Computed values

transition-state theory on ωB97M-V//r²SCAN+rVV10 gives the reaction O-H* + RuCp2 → O-Ru(C5H5)* + CpH (RuCp2 = bis(cyclopentadienyl)ruthenium) at a full inhibitor layer of butylphosphonic acid (bound by BuPO3H2 + OH* → PC4H10O3* + H2O; 3.4 per nm²), less one molecule per cell, on amorphous SiO$_2$ surface with an OH density of 4.1 nm⁻² (1.45 nm² periodic slab, gas held at 10 Pa) (remark: not checked against measurements; an unconfirmed saddle; one patch of a glass that a learned potential made; the slab has a lower form; with estimated vibrations) a log10 of the rate constant of the reaction from the adsorbed state in s⁻¹ (250 °C) of -12.1.